First-principles data

We ran r²SCAN + one-dimensional multiphonon theory with HSE06 coupling on interstitial C in monoclinic ZrO2 in P21/c (net spin 0 μB at charge +4 and 1 μB at charge +3, in a metastable form at charge +4) (remark: one charge is never the lowest (negative U); the host also self-traps holes; the repulsion is overstated; depends on where the coupling is taken; such values missed their lab check badly, and real capture can be far faster) and found that its direct MPE hole capture cross section at 300 K (initial charge +3) is 1.1e-20 cm².

We ran r²SCAN+rVV10//rev-vdW-DF2 on CH₃OH* → CH₃O* + H* on Ir(111) at a MeCp precoverage of 1.9 nm⁻² (surface cell area 1.61 nm²) (remark: the same calculation in rev-vdW-DF2 missed its lab check on clean surfaces' barriers; it binds differently on the clean surface; the clean surface's cell may differ in width) and found that its coverage-induced shift of the transition-state energy from its clean-surface value, both relative to the gas phase is 0.08 eV.